Formula  Case  Theory  Remark  Estimated outward kinetic energy E_k retained by the sulfur atom after ejection by a recoil of 8.566 eV [eV]  Estimated outward kinetic energy E_k retained by the sulfur atom after ejection by a recoil of 11.19 eV [eV]
reconstructed bare m-HfO2 (001) doped with S on O sites (0.9 nm⁻²)  recoil ejection of S from the surface, momentum imparted along the outward normal to the topmost atom, S, held to the surface by 3 S-Hf bonds, 1.06 nm² surface cell at 0 K  r2SCAN molecular dynamics  not checked against measurements  0.31  3.07